- Mg3Fe13V8O32 [C2/m]: r2SCANh (remark: the magnetic order is undecided) magnetic moment per atom 0.00 μB per atom
- Sc<sub>3</sub>B [Pmmm]: DFT-r2SCAN (remark: the magnetic order is undecided) magnetic moment per atom 0.10 μB per atom
- Al<sub>3</sub>InN<sub>4</sub> [P6<sub>3</sub>mc]: DFT-r2SCAN magnetic moment per atom 0.00 μB per atom
- FeAgSiO<sub>4</sub> [I-4]: r2SCAN+U magnetic moment per atom 0.00 μB per atom
- Mn<sub>4</sub>SiB<sub>2</sub> [Cmmm]: DFT-r2SCAN magnetic moment per atom 0.00 μB per atom
- SnAlFe<sub>2</sub> [Pmn2<sub>1</sub>]: DFT-r2SCAN magnetic moment per atom 0.00 μB per atom
- mercury(II) fluoride [P4<sub>2</sub>/mnm]: DFT-r2SCAN magnetic moment per atom 0.00 μB per atom
- IrGdO<sub>3</sub> [R-3]: DFT-r2SCAN magnetic moment per atom 0.00 μB per atom
- Pd2Te [Pnma]: DFT-r2SCAN magnetic moment per atom 0.00 μB per atom
- TiSrSi<sub>4</sub>N<sub>7</sub> [P6<sub>3</sub>mc]: DFT-r2SCAN magnetic moment per atom 0.08 μB per atom
- NiMnS2 [P63mc]: r2SCAN+rVV10 magnetic moment per atom 0.75 μB per atom
- FeCoSe<sub>3</sub> [Pca2<sub>1</sub>]: r2SCAN+rVV10 (remark: the magnetic order is undecided) magnetic moment per atom 0.20 μB per atom